Computed values

NiSi, thin (001)-oriented layer, ca. 8 Å thick by PBEsol => density of states within about 0.2 eV of the Fermi level 0.456 states/eV per atom
(100)-oriented Pd3Au surface (I4/mmm), 7.9 Å slab by v2-sregTM => density of states within about 0.2 eV of the Fermi level 1.617 states/eV per atom
TiNiCu2 (P21/m) by PBEsol => density of states within about 0.2 eV of the Fermi level 0.681 states/eV per atom, shear modulus (Hill average) 49.91 GPa, Young's modulus (Hill average) 136.2 GPa, Poisson's ratio (Hill average) 0.365, longitudinal speed of sound in a polycrystal 5.429 km/s, transverse speed of sound in a polycrystal 2.504 km/s
(010)-oriented MgPt2Si2 surface (C2/m), 3.4 Å slab by r²SCAN+SOC => density of states within about 0.2 eV of the Fermi level 0.628 states/eV per atom
(001)-oriented NbV2Ga2 surface (C2/m), 14.5 Å slab by vdW-DF-C09 (remark: doubtful: the cells may be in different spin or electronic states, so their differences needn't come from the stated change) => density of states within about 0.2 eV of the Fermi level 0.900 states/eV per atom
PdNiCu2 (R-3m), (11-20) surface, 6.5 Å film by HSE06 => density of states within about 0.2 eV of the Fermi level 0.229 states/eV per atom, spin polarisation near the Fermi level -7.41 %, largest spin moment on one atom 1.100 μB
Cu2Si (P-62m), (10-10) surface, 9.9 Å film by r2SCAN => density of states within about 0.2 eV of the Fermi level 0.292 states/eV per atom
(10-10)-oriented Zr2NiP2 surface (P63/mmc), 6.5 Å slab by LDA (remark: doubtful) => density of states within about 0.2 eV of the Fermi level 0.468 states/eV per atom